DFT results

At the DFT (r2SCAN) level, a (100)-oriented surface of ZnSc2O4 (Fd-3m, cubic) shows an ionization energy of 5.73 eV.
According to DFT (r2SCAN), a (102)-oriented surface of RbKCO3 (P21/c, monoclinic) has an ionization energy of 3.92 eV.
According to r2SCAN+rVV10, a (110)-oriented surface of MgGa2GeN4 (Pmn21, orthorhombic) has an ionization energy of 5.36 eV.
According to DFT (r2SCAN), the (100) surface of YCuO3 (Pnma) has an ionization energy of 6.08 eV.
At the DFT (r2SCAN) level, a (110)-oriented surface of MgInGaO4 (P4122, tetragonal) shows an ionization energy of 6.27 eV.
At the r2SCAN+rVV10 level, a (001)-oriented surface of KCu3S2 (C2/m, monoclinic) shows an ionization energy of 1.59 eV.
According to r2SCAN+rVV10, the (001) surface of HfSe2Br2 (C2/m) has an ionization energy of 5.98 eV.
At the r2SCAN+rVV10 level, a (100)-oriented surface of CsAg2BiS3 (P21/c, monoclinic) shows an ionization energy of 5.21 eV.
According to DFT (r2SCAN), a (201)-oriented surface of Sr2BeSi2O7 (P-421m, tetragonal) has an ionization energy of 5.66 eV.
According to r2SCAN+D4, a (001)-oriented surface of Ge8Se7S (P-1, triclinic) has an ionization energy of 5.02 eV.
At the r2SCAN+rVV10 level, the (10-10) surface of 2H-CuAlO2 (P63/mmc) shows an ionization energy of 4.84 eV.
At the r2SCAN+rVV10 level, a (100)-oriented surface of Sr2Hf3O8 (C2/m, monoclinic) shows an ionization energy of 3.66 eV.